First-principles data

crystal & case & theory & remark & Gibbs energy change at 25 °C on going from the structure at the foot of the ωB97M-V barrier to the one at its top [kJ mol⁻¹] \\
\hline
Si–C bond cleavage in the SiC or SiCO cluster model SiF$_3$-CH$_2$SiH$_3$ by HF in aqueous solution & 3 additional explicit H₂O, etchant at 1 mol L⁻¹, associative reaction path & B3LYP-D4/C-PCM & this method missed its lab check & 153.7 \\
acidic Al–O hydrolysis (cluster: Al(OH)F(H$_2$O)-OAl(OH)$_2$(H$_2$O), model for: Al$_2$O$_3$, etchant: aq. H$_3$O⁺) & explicit solvation by 3 extra waters, 1 molar etchant, hydrolytic mechanism & B3LYP-D4/C-PCM & this method missed its lab check; the metal has fewer neighbors than in many solids, so may react far more easily than its film; the metal may hold too few waters; ωB97M-V's barriers on metals are below measured ones; forms with a further bridge, which can be much lower, were left out & 56.7 \\
the aqueous cleavage of the Si-C bond of SiF3-CH(SiH3)2 (a cluster model of SiC or SiCO) by HF2⁻ & 3 further explicit waters, etchant at 1 mol/L, associative path & B3LYP-D4/C-PCM & this method missed its lab check & 119.3 \\
the aqueous cleavage of the Si-N bond of Si(OH)3-N(SiH3)2 (a cluster model of silicon nitride) by water (helped by HF) & 3 further explicit waters, etchant at 1 mol/L, associative path & B3LYP-D4/C-PCM & this method missed its lab check; ωB97M-V's Si-N barriers are far below those from measured etch rates & 79.3 \\
aqueous-phase scission by HF of the silicon–oxygen bond in SiF$_3$-OPO(OH)$_2$ (a cluster representing phosphorus-doped silica glass) & 3 additional explicit H₂O, etchant at 1 mol L⁻¹, associative reaction path & B3LYP-D4/C-PCM & this method missed its lab check & 36.0 \\
the aqueous cleavage of the Si-O bond of Si(CH2SiH3)(OH)2-OSiH3 (a cluster model of a low-k film or a silane's monolayer) by HF & 3 further explicit waters, etchant at 1 mol/L, associative path & B3LYP-D4/C-PCM & this method missed its lab check & 72.8 \\
Ga–P bond cleavage in GaCl$_2$(H$_2$O)-PH$_2$ (a cluster model of GaP) by H$_3$PO$_4$ in aqueous solution & 3 additional explicit water molecules, 1 M etchant, pathway in which the metal first binds the incoming group & B3LYP-D4/C-PCM & this method missed its lab check; the metal has fewer neighbors than in many solids, so may react far more easily than its film; the metal may hold too few waters; ωB97M-V's barriers on metals are below measured ones & 37.3 \\
the aqueous cleavage of the Ti-O bond of Ti(OH)3-OSi(OH)3 (a cluster model of a silicate of Ti) by HCl & 3 further explicit waters, etchant at 1 mol/L, its parts already together, a path on which the metal first binds the new group & B3LYP-D4/C-PCM & this method missed its lab check; the metal has fewer neighbors than in many solids, so may react far more easily than its film; the metal may hold too few waters; ωB97M-V's barriers on metals are below measured ones; forms with a further bridge, which can be much lower, were left out & 39.6 \\
the aqueous oxidation of the Si-Si bond of Si(SiH3)(SnH3)(OH)-SiH3 (a cluster model of SiGeSn) by H2O2 & 3 further explicit waters, etchant at 1 mol/L, one-step oxidation & B3LYP-D4/C-PCM & this method missed its lab check; a lower path may exist & 118.4 \\
Si–O bond-breaking step in the wet etching of SiO$_2$ (modeled by the Si(OSiH$_3$)$_3$-OH cluster) by aqueous HF with HCl & associative reaction path, 1 M etchant as a preformed complex, 3 added explicit waters & B3LYP-D4/C-PCM & this method missed its lab check & 72.1 \\
Ga–As bond cleavage in Ga(OH)$_2$(H$_2$O)-AsH$_2$ (a cluster model of GaAs) by H$_3$PO$_4$ in aqueous solution & 2 additional explicit water molecules, 1 M etchant, pathway in which the metal first binds the incoming group & B3LYP-D4/C-PCM & this method missed its lab check; the metal has fewer neighbors than in many solids, so may react far more easily than its film; the metal may hold too few waters; ωB97M-V's barriers on metals are below measured ones & 63.0 \\
the aqueous oxidation of the Ga-As bond of Ga(OH)2(H2O)-AsH2 (a cluster model of GaAs) by H2O2 & 1 further explicit water, etchant at 1 mol/L, multistep oxidation & B3LYP-D4/C-PCM & this method missed its lab check; B3LYP-D4 and ωB97M-V disagree, so the saddle may be misplaced; the metal has fewer neighbors than in many solids, so may react far more easily than its film; the metal may hold too few waters; ωB97M-V's barriers on metals are below measured ones & 76.2 \\